Si0.5Ge0.5(100)-(2×1), with one H on each dimer atom, band of the bend of SiH bonded to three Ge (2 modes per cell) at the reacting site before the step Si-H* + SiMe3(NMe2) → Si-SiMe3* + HNMe2, 1.2 nm² cell by DFT-PBEsol (remark: not checked against measurements; one random arrangement of the alloy) -> I_IR per cell (E ⊥ surface) 0.2 km/mol
a-InGaZnO₄ (6.9 OH/nm²), band of the bend of OH bonded to two Zn (the higher in wavenumber of 2 such; one mode per cell) at the reacting site before the step O-H* + Si(OEt)4 → O-Si(OEt)3* + EtOH, slab model with a cell area of 1.2 nm² by DFT-PBEsol (remark: not checked against measurements; one small patch, and a learned potential made the glass) -> I_IR per cell (E ⊥ surface) 1.4 km/mol
amorphous SiO2 with 4.1 OH per nm², band of the twist of CH2 bonded to C and N (mixed with the wag of CH2 bonded to C and N; the higher in wavenumber of 2 such; one mode per cell) at the reacting site before the step (O)2Hf(NEtMe)2* + H2O → (O)2Hf(NEtMe)(OH)* + HNEtMe (earlier: Hf(NEtMe)4 binds at O-H and loses NEtMe as HNEtMe, then the grafted group loses NEtMe as HNEtMe to another O-H), 1.5 nm² cell by r²SCAN+rVV10 (remark: not checked against measurements; one small patch, and a learned potential made the glass) -> I_IR per cell (E ⊥ surface) 2.6 km/mol
bare buckled-dimer Si(100)-p(2×2) surface, band of the antisymmetric N-C stretch of CH3 bonded to N (mixed with the rock of CH3 bonded to N; the 2nd highest in wavenumber of 3 such; one mode per cell) at the reacting site after the step HfCp(NMe2)3 → Hf(C5H5)(NMe2)2* + NMe2*, slab model with a cell area of 1.2 nm² by DFT-PBEsol (remark: not checked against measurements; the product may have lower forms) -> I_IR per cell (E ⊥ surface) 10 km/mol
pristine Mo(110) slab, band of the symmetric Mo-Si stretch of SiH bonded to three Mo (one mode per cell) at the reacting site after the step SiH4 → SiH3* + H*, slab model with a cell area of 1.1 nm² by r²SCAN+rVV10 (remark: not checked against measurements; the product may have lower forms) -> I_IR per cell (E ⊥ surface) 2.5 km/mol
pristine Cu(100) slab, band of the antisymmetric deformation of CH3 bonded to Si (mixed with the antisymmetric deformation of CH3 bonded to N; umbrella of CH3 bonded to N; 7 modes per cell) at the reacting site after the step SiMe3(NMe2) → SiMe3* + NMe2*, slab model with a cell area of 1.0 nm² by rev-vdW-DF2 (remark: not checked against measurements; the product may have lower forms) -> I_IR per cell (E ⊥ surface) 1.5 km/mol
pristine Ru(0001) slab, band of the in-plane vibration of H bonded to three Ru (the lower in wavenumber of 2 such; one mode per cell) at the reacting site before the step SiH3* → SiH2* + H* (earlier: SiH4 dissociates at its bond to H), slab model with a cell area of 1.0 nm² by DFT-PBEsol (remark: not checked against measurements; other bonds also changed, which the equation doesn't show) -> I_IR per cell (E ⊥ surface) 0.0 km/mol
β-Si₃N₄(0001) with surface densities of 6.0 nm⁻² for NH₂ and 6.0 nm⁻² for NH, band of the scissor of NH2 bonded to Hf and N (mixed with the scissor of NH2 bonded to Hf and Si; one mode per cell) at the reacting site after the step N-HfCl3* + N2H4 → N-HfCl2(NHNH2)* + HCl (earlier: HfCl4 binds at N-H and loses Cl as HCl), slab model with a cell area of 1.5 nm² by DFT-PBEsol (remark: not checked against measurements; the product may have lower forms; rough, from few k-points) -> absolute IR intensity A per cell (E ∥ surface, both directions summed) 16 km/mol
hydroxylated m-ZrO₂(001) with 7.5 bridging OH/nm², band of the antisymmetric Si-C stretch of CH3 bonded to Si (mixed with the rock of CH3 bonded to Si; one mode per cell) at the reacting site after the step O-H* + SiMe3(NMe2) → O-SiMe3* + HNMe2, slab model with a cell area of 1.1 nm² by DFT-PBEsol (remark: not checked against measurements; the product may have lower forms) -> I_IR per cell (E ⊥ surface) 0.4 km/mol
pristine Al(111) slab, band of the bend of CH bonded to two C (mixed with the C-C stretch of CH bonded to two C; bend of CH bonded to two C and Ru; the 3rd highest in wavenumber of 6 such; one mode per cell) at the reacting site after the step RuCp2 → Ru(C5H5)* + C5H5*, slab model with a cell area of 1.1 nm² by rev-vdW-DF2 (remark: not checked against measurements; the product may have lower forms) -> I_IR per cell (E ⊥ surface) 0.0 km/mol
La₂O₃(0001) (hexagonal, hydroxylated, 10.0 OH/nm²), band of the antisymmetric La-O stretch of O bonded to Hf and three La (one mode per cell) at the reacting site after the step O-H* + O-HfCl3* → (O)2HfCl2* + HCl (earlier: HfCl4 binds at O-H and loses Cl as HCl), slab model with a cell area of 1.2 nm² by r²SCAN+rVV10 (remark: not checked against measurements; one of several forms of this termination; the product may have lower forms) -> I_IR per cell (E ⊥ surface) 5.2 km/mol
pristine W(110) slab, band of the skeletal bend at C bonded to three C and Ru (the 2nd highest in wavenumber of 3 such; 2 modes per cell) at the reacting site after the step Ru(dmbd)(CO)3 → Ru(dmbd)(CO)2* + CO* (dmbd = 2,3-dimethylbutadiene), slab model with a cell area of 1.1 nm² by r²SCAN+rVV10 (remark: not checked against measurements; the product may have lower forms) -> I_IR per cell (E ⊥ surface) 0.2 km/mol
TiN(111) with a full layer of O on the sites of the next N layer and H on one O in three, band of the antisymmetric Ti-O stretch of OH bonded to three Ti (8 modes per cell), slab model with a cell area of 0.9 nm² by DFT-PBEsol (remark: not checked against measurements; an idealized termination) -> I_IR per cell (E ⊥ surface) 0.0 km/mol
AlN(10-10), with one NH2 on each top Al and one H on each top N, band of the torsion of NH2 bonded to Al (mixed with the wag of NH2 bonded to Al; one mode per cell) at the reacting site after the step N-H* + N-Hf(NH2)3* → (N)2Hf(NH2)2* + NH3 (earlier: HfCl4 binds at N-H and loses Cl as HCl, then NH3 replaces the grafted group's Cl with NH2, releasing HCl (three times)), 0.9 nm² cell by DFT-PBEsol (remark: not checked against measurements; the product may have lower forms; less sure, as it couples to atoms that were held; rough, from few k-points) -> absolute IR intensity A per cell (E ∥ surface, both directions summed) 24 km/mol
diamond(100)-(2×1), with one H on each dimer atom, band of the C-H stretch of CH bonded to three C (16 modes per cell), slab model with a cell area of 1.0 nm² by r²SCAN+rVV10 (remark: not checked against measurements) -> I_IR per cell (E ⊥ surface) 160 km/mol
hydroxylated m-HfO₂(001) with 7.6 bridging OH/nm², band of the bend of OH bonded to three Hf (mixed with the bend of OH bonded to two Hf; the lower in wavenumber of 2 such; one mode per cell) at the reacting site before the step O-H* + O-HfCl3* → (O)2HfCl2* + HCl (earlier: HfCl4 binds at O-H and loses Cl as HCl; one surface proton had also moved), slab model with a cell area of 1.1 nm² by rev-vdW-DF2 (remark: not checked against measurements; less sure, as it couples to atoms that were held) -> I_IR per cell (E ⊥ surface) 26 km/mol